First-principles data

Q: What does HISS give for tetragonal AlCuCo (space group I4mm, tetragonal) (-3.6% strain applied along the [110] axis)?
A: The density of states within about 0.2 eV of the Fermi level is 0.270 states/eV per atom and the mean Fermi velocity is 7.623 10⁵ m/s.

Q: What does MGGAC give for Eu4MgSe2Te3 (space group R3m)?
A: The density of states within about 0.2 eV of the Fermi level is 1.315 states/eV per atom, the spin polarisation near the Fermi level is 99.76 % and the largest spin moment on one atom is 6.603 μB.

Task: estimate the PBEsol result for tetragonal Al$_{3}$CuAs$_{2}$Te$_{2}$ (space group P-4m2, tetragonal).
Answer: computed smallest direct gap 0.761 eV

Task: estimate the r2SCAN result for tetragonal PbHgS$_{2}$ (space group P-4m2, tetragonal).
Answer: volume 30.6 Å³/atom

Q: What does PET-MAD-S 1.6 (machine-learned potential) give for orthorhombic CuRhMo$_{2}$ (space group Pmmm, orthorhombic)?
A: The shear modulus (Hill average) is 75.65 GPa, the Young's modulus (Hill average) is 204.6 GPa, the Poisson's ratio (Hill average) is 0.352, the longitudinal speed of sound in a polycrystal is 5.597 km/s, the transverse speed of sound in a polycrystal is 2.672 km/s and the elastic Debye temperature is 370.9 K.

Task: estimate the HSE06 result for trigonal Nb$_{2}$C (space group P-3m1, trigonal) (remark: doubtful: it includes the strain energy of another functional's geometry).
Answer: formation energy -0.67 eV/atom
When Nb2C (phase not stated) is measured, the formation enthalpy is -45.4 kcal/mol (298 K).

Q: What does PET-OMat-S (machine-learned potential) give for L12 Pd$_{3}$Fe (space group Pm-3m, cubic)?
A: The volume is 14.7 Å³/atom.

Task: estimate the r2SCAN result for Be2SSe (space group P-4m2) (at 4.5 GPa).
Answer: volume 15.1 Å³/atom

Q: What does r²SCAN+D4 give for AuAsS (space group Pnma)?
A: The computed band gap is 0.00 eV.

Task: estimate the r2SCAN result for YAuS2 (space group R-3m).
Answer: formation energy -1.52 eV/atom

Q: What does PBEsol give for ZrPtGa2 (space group Cmcm)?
A: The density of states within about 0.4 eV of the Fermi level is 0.415 states/eV per atom, the shear modulus (Hill average) is 65.13 GPa, the Young's modulus (Hill average) is 171.8 GPa, the Poisson's ratio (Hill average) is 0.319, the longitudinal speed of sound in a polycrystal is 4.779 km/s and the transverse speed of sound in a polycrystal is 2.466 km/s.

Task: estimate the MS1 result for AlB2-type ZrB2 (space group P6/mmm) (-0.5% biaxial strain in the (10-10) plane).
Answer: density of states within about 0.2 eV of the Fermi level 0.100 states/eV per atom, energy relative to the unstrained cell 1.061 meV/atom and mean in-plane stress, positive in tension -3.075 GPa

Task: estimate the GFN1-xTB (tight binding) result for orthorhombic B$_{2}$PAs (space group Pmc2$_{1}$, orthorhombic) (ε$_{biax}$ = +2.4% in the (001) plane).
Answer: lowest optical phonon at the zone centre (negative if imaginary) 129.3 cm⁻¹

Q: What does PET-OMat-S (machine-learned potential) give for TaNb3V6Al2 (space group R3m)?
A: The bulk modulus is 169 GPa.

Task: estimate the PET-MAD-S 1.6 (machine-learned potential) result for TaRu3Al2 (space group P4/mmm) (on the lattice of TaRu3In2) (remark: without LO-TO splitting).
Answer: highest zone-center phonon 296 cm-1

Task: estimate the PBEsol result for cubic AlCo$_{2}$Ta (space group Fm-3m, cubic) (ε$_{biax}$ = -0.75% in the (001) plane).
Answer: lowest optical phonon at the zone centre (negative if imaginary) 198.6 cm⁻¹

Task: estimate the mTASK result for rhombohedral ZrTlCsBr$_{6}$ (space group R3, rhombohedral).
Answer: electron effective mass 2.02 m_e

Q: What does r2SCAN give for MoWC2 (space group P63/mmc)?
A: The formation energy is -0.08 eV/atom.

Q: What does TASK give for L10 AuCu (space group P4/mmm) (+1% uniaxial strain along [110])?
A: The density of states within about 0.2 eV of the Fermi level is 0.271 states/eV per atom and the mean Fermi velocity is 10.71 10⁵ m/s.

Q: What does HSE06 give for trigonal CrVC (space group P3m1, trigonal) (with the lattice vectors of HfCrC)?
A: The computed band gap is 0.00 eV.

Task: estimate the PBEsol result for chalcopyrite CdGeAs2 (space group I-42d).
Answer: volume 25.0 Å³/atom

Q: What does HSE06 give for tetragonal Ni$_{2}$RuFeY$_{4}$ (space group I4/mmm, tetragonal) (ε$_{biax}$ = -2.25% in the (110) plane)?
A: The lowest optical phonon at the zone centre (negative if imaginary) is 89.19 cm⁻¹.

Task: estimate the PET-OMat-S (machine-learned potential) result for Zr4Mo4Al3Ga (space group Amm2) (+2.4% biaxial strain in the (001) plane) (remark: without LO-TO splitting).
Answer: highest zone-center phonon 338 cm-1

Q: What does rev-vdW-DF2 give for rhombohedral NbS$_{2}$H (space group R3m, rhombohedral)?
A: The hole mass (harmonic mean over directions) is 1.017 m_e, the shear modulus (Hill average) is 36.69 GPa, the Young's modulus (Hill average) is 90.69 GPa, the elastic constant C11 is 230.1 GPa and the elastic constant C12 is 70.70 GPa.